Computed values

1. rutile SnO2 in P42/mnm, Hg on Sn's site, charge 0, spin 1, about D2h symmetry, nucleus: Sn with 6 O at 2.04 to 2.07 Å, 3.23 Å from the atom with the most spin, mean of 2 alike: HSE06 net unpaired spin inside the atomic Voronoi polyhedron -0.003 electrons, local s-channel spin population (PAW-sphere projection) -0.005 electrons, p-orbital spin population in the atom's PAW sphere -0.003 electrons, d contribution to the site's PAW-sphere spin magnetisation 0.003 electrons, f-orbital spin population in the atom's PAW sphere 0.001 electrons
2. monoclinic HfO₂, barium-nitrogen pair (BaHf–NO), charge +2, spin 1/2, on the O site with 3 Hf at a mean 2.08 Å, about C1 symmetry, nucleus: Hf with 7 O at 2.06 to 2.23 Å and 1 N at 2.67 Å, 2.67 Å from the atom with the most spin: DD-PBE0 on HSE06 geometries net unpaired spin inside the atomic Voronoi polyhedron 0.013 electrons
3. 4H-SiC, gallium-magnesium pair (GaSi–MgSi), 4H polytype, charge 0, spin 3/2, on the hexagonal site of Si and the quasi-cubic site of Si, about Cs symmetry, nucleus: Si with 4 C at 1.85 to 1.88 Å, 5.02 Å from the atom with the most spin, mean of 2 alike: DD-PBE0 on HSE06 geometries net unpaired spin inside the atomic Voronoi polyhedron 0.003 electrons
4. Si, copper in an interstitial position (Cuᵢ), charge 0, spin 1/2, about Td symmetry, nucleus: Si with 4 Si at 2.35 to 2.36 Å, 9.73 Å from the atom with the most spin, mean of 12 alike: HSE06 (remark: probably depends on the cell's size) net unpaired spin inside the atomic Voronoi polyhedron 0.005 electrons, p-orbital spin population in the atom's PAW sphere 0.001 electrons